First-principles data

With vdW-DF2, we obtain for MnSiO3 [P21/c] an elastic stiffness c33 of 234 GPa, an elastic stiffness c44 of 50.9 GPa and an elastic stiffness c66 of 30.2 GPa.